First-principles data

| Crystal | Space group | System | Method | Remark | Result |
|---|---|---|---|---|---|
| Hg₃Pb₂SeTe₄ | No. 71 | - | EV93 | - | density of states N(E) averaged over approximately EF ± 0.2 eV 0.354 states/eV per atom |
| AuCu₃Pd | No. 8 | - | r2SCAN meta-GGA | - | density of states N(E) averaged over approximately EF ± 0.2 eV 0.307 states/eV per atom |
| Cd₃SnSeTe₃ | No. 38 | shear strain of +3% between the [100] and [010] directions | DFT-LDA | - | density of states N(E) averaged over approximately EF ± 0.2 eV 0.148 states/eV per atom |
| AlNb₄C₂ | No. 166 | - | HSE06 hybrid DFT | - | density of states N(E) averaged over approximately EF ± 0.2 eV 0.406 states/eV per atom |
| ZnAu₅ | No. 189 | [0001] axis strained by -1.5%, remaining dimensions unchanged | optB88-vdW | - | density of states N(E) averaged over approximately EF ± 0.2 eV 0.273 states/eV per atom |
| SnSi₂C₂ | No. 160 | - | HSE06 hybrid DFT | - | density of states N(E) averaged over approximately EF ± 0.2 eV 0.092 states/eV per atom |
| Mn₈Ge | No. 139 | - | DFT (PBEsol) | - | density of states N(E) averaged over approximately EF ± 0.2 eV 1.219 states/eV per atom |
| Co₃FeV₂ | No. 5 | under biaxial strain of +4.5% in the (001) plane | r2SCAN meta-GGA | doubtful | density of states N(E) averaged over approximately EF ± 0.2 eV 1.015 states/eV per atom; spin polarisation in the vicinity of the Fermi level -39.61 %; largest atomic spin magnetic moment 2.629 Bohr magnetons |
| V₂Ti₂Si₂C | No. 8 | - | MS1 | - | density of states N(E) averaged over approximately EF ± 0.2 eV 0.581 states/eV per atom |
| AgPt₂Mg₆ | No. 164 | - | HSE06 hybrid DFT | - | density of states N(E) averaged over approximately EF ± 0.2 eV 0.303 states/eV per atom |
| Zn₃RuMg₄ | No. 123 | - | DFT (PBEsol) | - | density of states N(E) averaged over approximately EF ± 0.2 eV 0.426 states/eV per atom |
| ZnAl₅Sr₄ | No. 38 | - | rMS-RPBEl | - | density of states N(E) averaged over approximately EF ± 0.2 eV 0.652 states/eV per atom |
| Sc₃AsS | No. 11 | - | HSE06 hybrid DFT | - | density of states N(E) averaged over approximately EF ± 0.2 eV 0.399 states/eV per atom |
| Sn₃GaPt₂Ca₂ | No. 8 | - | optB88-vdW | - | density of states N(E) averaged over approximately EF ± 0.2 eV 0.350 states/eV per atom |
| HfAuZn4 | P6/mmm | -2.4% uniaxial strain along [0001] | HSE06 hybrid DFT | - | density of states N(E) averaged over approximately EF ± 0.2 eV 0.280 states/eV per atom |
| HgCu5 | P4/mmm | - | DFT (PBEsol) | - | density of states N(E) averaged over approximately EF ± 0.2 eV 0.299 states/eV per atom; ΔE relative to P6̄2m 2.04 meV per atom |
| YMnFeGe2 | I-4m2 | +1.5% biaxial strain in the (001) plane, other dimensions held | r2SCAN meta-GGA | - | density of states N(E) averaged over approximately EF ± 0.2 eV 0.547 states/eV per atom; spin polarisation in the vicinity of the Fermi level -39.59 %; largest atomic spin magnetic moment 3.601 Bohr magnetons |
| Sn₇C | No. 6 | - | r2SCAN meta-GGA | - | density of states N(E) averaged over approximately EF ± 0.2 eV 0.208 states/eV per atom |
| CuPt₇ | No. 225 | external pressure of 5 GPa | vdW-DF-cx | - | density of states N(E) averaged over approximately EF ± 0.2 eV 1.199 states/eV per atom |
| Sn₃RuY₃Ge₂ | No. 189 | uniaxial strain ε = +1.5% along [11̄00] | DFT-LDA | - | density of states N(E) averaged over approximately EF ± 0.2 eV 0.525 states/eV per atom |
| InGa2N2Sb | P3m1 | - | MS-B86bl | - | density of states N(E) averaged over approximately EF ± 0.2 eV 0.191 states/eV per atom |
| RhNi₂Cr | No. 123 | - | TM | - | density of states N(E) averaged over approximately EF ± 0.2 eV 1.214 states/eV per atom; average electron speed at the Fermi level 2.491 10⁵ m/s; spin polarisation in the vicinity of the Fermi level 59.41 %; largest atomic spin magnetic moment 2.238 Bohr magnetons |
| Ag₂SrSi₂ | No. 139 | under biaxial strain of +2% in the (001) plane | DFT (PBEsol) | - | density of states N(E) averaged over approximately EF ± 0.2 eV 0.318 states/eV per atom; strain-induced change in total energy 5.080 meV per atom; mean in-plane stress σ∥ (positive = tensile) 2.129 GPa |
| NbCo2Pt | P4/mmm | on the lattice of VCo2Pt | optB86b-vdW+SOC | - | density of states N(E) averaged over approximately EF ± 0.2 eV 0.562 states/eV per atom; largest atomic spin magnetic moment 0.447 Bohr magnetons; maximum absolute local orbital moment 0.021 Bohr magnetons |
| Zr2WTi2C5 | R3m | +2% uniaxial strain along [0001] | revTPSS | - | density of states N(E) averaged over approximately EF ± 0.2 eV 0.233 states/eV per atom |
| SnGe | No. 187 | - | DFT (PBEsol) | - | density of states N(E) averaged over approximately EF ± 0.2 eV 0.051 states/eV per atom |
| LuCdSn2 | P4/nmm | - | HISS+SOC | - | density of states N(E) averaged over approximately EF ± 0.2 eV 0.372 states/eV per atom |
| IrFeCaGe₂ | No. 119 | - | HSE06 hybrid DFT | - | density of states N(E) averaged over approximately EF ± 0.2 eV 0.287 states/eV per atom; spin polarisation in the vicinity of the Fermi level 17.26 %; largest atomic spin magnetic moment 3.202 Bohr magnetons |
| CsCl-type InPd | - | - | GAM | - | density of states N(E) averaged over approximately EF ± 0.2 eV 0.340 states/eV per atom; average electron speed at the Fermi level 10.29 10⁵ m/s |
| Ga₃FeSc₃Ge₂ | No. 189 | - | optB88-vdW | - | density of states N(E) averaged over approximately EF ± 0.2 eV 0.354 states/eV per atom |
| NbS₂ | - | two-dimensional (2D) nanosheet, uniaxially strained in-plane by +2%, normal to a shortest lattice vector | MS2 | - | density of states N(E) averaged over approximately EF ± 0.2 eV 0.639 states/eV per atom |
| Al₅IrTa₂ | No. 12 | - | HSE06 hybrid DFT | - | density of states N(E) averaged over approximately EF ± 0.2 eV 0.403 states/eV per atom; modulus of rigidity (Hill average) 61.22 GPa; VRH-averaged elastic modulus E 163.2 GPa; ν_VRH 0.333; isotropic aggregate VP 5.191 km/s; isotropic aggregate VS 2.598 km/s |